HSE06 on r²SCAN geometries predicts that a Ga atom (bonded to 4 O at 1.83 to 1.90 Å) (the 4th highest in coupling of 4 such) in a-InGaZnO4 at a low density of 5.53 g/cm³ (pristine structure from quench run 2) (remark: such values missed their lab check; a learned potential made the glass) has a ⁷¹Ga quadrupole coupling constant (C_Q) of -18.5 MHz.